DFT results

Calculations on gaseous Zr(NHMe)(OMe)3 (name: trimethoxo(methylamido)zirconium) with ωB97X-D3(BJ) yield a Zr–N interatomic distance of 2.045 angstrom, a zirconium–oxygen distance (centre to ligand) of 1.930 angstrom, a smallest ∠(N–Zr–O) of 107 °, a maximum N-Zr-O angle of 109 °, a narrowest O–Zr–O angle of 108 ° and a maximum bond angle θ(O-Zr-O) of 113 °.
Calculations on the transition state of the gas-phase reaction Zr(N(CH3)2)4 + HOSiH2OSiH2OH → Zr(OSiH2OSiH2OH)(N(CH3)2)3 + HN(CH3)2 (singlet path; path: proton relay through the neighboring OH; second reactant: a molecular model of a pair of neighbouring silanols; surface modeled: silica) with ωB97X-D3(BJ) yield a breaking Zr–N bond length of 2.20 angstrom, a Mayer bond order for the Zr-N bond being cleaved of 0.55, a H-O distance (shorter breaking bond) of 0.98 Å, a H-O Mayer bond order (shorter breaking bond) of 0.84, a H-O distance (longer breaking bond) of 1.10 Å and a H-O Mayer bond order (longer breaking bond) of 0.66.